Simulation summary

gaseous AlFCl, name: chlorofluoroaluminium by PBE0-D3(BJ)//ωB97X-D3(BJ) → adiabatic ionization energy (AIE) 8.32 eV